CsLi2BS3 (Pnma) / r²SCAN / B–S nearest-neighbor distance 1.82 angstrom / Li–S nearest-neighbor distance 2.38 angstrom / Cs–S nearest-neighbor distance 3.52 angstrom
CaGaTaO5 (C2/c) / r²SCAN / Ga–O nearest-neighbor distance 1.83 angstrom / Ta–O nearest-neighbor distance 1.96 angstrom / Ca–O nearest-neighbor distance 2.35 angstrom
CaNbF6 (C2/m) / r²SCAN / Nb–F nearest-neighbor distance 1.98 angstrom / Ca–F nearest-neighbor distance 2.25 angstrom
InAlO3 (Pnma) / r²SCAN / Al–O nearest-neighbor distance 1.91 angstrom / In–O nearest-neighbor distance 2.12 angstrom
CaHPO4 (P1) / r²SCAN / H–O nearest-neighbor distance 1.01 angstrom / P–O nearest-neighbor distance 1.51 angstrom / Ca–O nearest-neighbor distance 2.27 angstrom
Ba2PN3 (P-1) / r²SCAN / P–N nearest-neighbor distance 1.62 angstrom / Ba–N nearest-neighbor distance 2.70 angstrom
Fe15O16 (P1) / r2SCAN+U / Fe–O nearest-neighbor distance 1.92 angstrom
MgAlF5·2H2O (Imma) / r²SCAN / O–H nearest-neighbor distance 0.97 angstrom / Al–F nearest-neighbor distance 1.80 angstrom / Mg–F nearest-neighbor distance 1.99 angstrom
InTeSe (P21/c) / r2SCAN+rVV10 / shortest Se–Se bond length 2.59 angstrom / In–Se nearest-neighbor distance 2.68 angstrom / In–Te nearest-neighbor distance 2.77 angstrom
1111-type CaFeAsF / r²SCAN / Ca–F nearest-neighbor distance 2.34 angstrom / Fe–As nearest-neighbor distance 2.43 angstrom
Ba3Fe2O5Te (P4/mmm) / r²SCAN / Fe–O nearest-neighbor distance 1.87 angstrom / Ba–O nearest-neighbor distance 2.70 angstrom / Ba–Te nearest-neighbor distance 3.53 angstrom
Bi14O20(SO4) (Cm) / r²SCAN / S–O nearest-neighbor distance 1.48 angstrom / Bi–O nearest-neighbor distance 2.09 angstrom
wadsleyite (Mg2SiO4) (Imma) / r²SCAN / Si–O nearest-neighbor distance 1.64 angstrom / Mg–O nearest-neighbor distance 2.02 angstrom
TiRuO4 (Cmmm) / r²SCAN / Ti–O nearest-neighbor distance 1.96 angstrom / Ru–O nearest-neighbor distance 1.97 angstrom
AgBO2 (I-42d) / r²SCAN / B–O nearest-neighbor distance 1.50 angstrom / Ag–O nearest-neighbor distance 2.40 angstrom
Sr6Y2Al4O15 (C2) / r²SCAN / Al–O nearest-neighbor distance 1.73 angstrom / Y–O nearest-neighbor distance 2.21 angstrom / Sr–O nearest-neighbor distance 2.36 angstrom